DFT results

Within r2SCAN+rVV10, an O atom (in C6H18N3O3Ti; bonded to H and O; donating an H bond to O) of the adsorbed product of the step O-Ti(NMe2)3* + O3 → O-Ti(NMe2)2(NMeCH2-OOOH)* (earlier: Ti(NMe2)4 binds at O-H and loses NMe2 as HNMe2) on hydroxylated anatase TiO2(001) at a terminal OH coverage of 4.7 nm⁻² (coverage 0.78 per nm²) (remark: the real surface's full reconstruction is left out; the product may have lower forms) is found to have an O-H bond distance of 0.98 Å, a bond length d(O-O) of 1.41 Å, a H-bond distance between its own H and the accepting O atom of 2.05 Å and a perpendicular height above the outermost heavy atom of the adsorbate-free substrate of 1.3 Å.
An O atom (in OH; bonded to H, and to Ga of the surface; accepting an H bond from O) of reacted H2O2 (split into OH (on As) and OH (on Ga)) on bare, unpassivated (110) In0.5Ga0.5As (coverage 0.69 per nm²) was studied in r2SCAN+rVV10 (remark: the alloy is an ordered stand-in; other products may be lower), where its O-H bond distance equals 0.96 Å, its O–Ga bond length to the surface equals 1.87 Å, its length of the hydrogen bond accepted from oxygen, measured between H and the acceptor equals 1.62 Å and its perpendicular height above the outermost heavy atom of the adsorbate-free substrate equals 0.8 Å.
A surface O atom (bonded to H and Zn, and to In of the adsorbate; donating an H bond to O; 0.6 Å above the adsorbate-free surface's top heavy atom) beside the adsorbed product of the step O-H* + InMe2(dmp) → O-InMe(dmp)* + CH4 (dmp = 3-dimethylaminopropyl) on hydroxylated (0001) slab of wurtzite ZnO (bridging OH: 5.6 nm⁻²) (coverage 0.92 per nm²) was studied in r2SCAN+rVV10 (remark: the slab has an unscreened polarization field; the product may have lower forms), where its O-H bond distance equals 0.97 Å, its O-Zn bond distance equals 1.97 Å, its O(surface)-In(adsorbate) bond distance equals 2.17 Å and its H-bond distance between its own H and the accepting O atom equals 2.05 Å.
An O atom (bonded to H and C) of intact adsorbed HCOOH on clean Pd(111) (coverage 0.95 per nm²) was studied in r2SCAN+rVV10, where its O-H bond distance equals 1.01 Å, its O-C bond distance equals 1.30 Å and its perpendicular height above the outermost heavy atom of the adsorbate-free substrate equals 2.9 Å.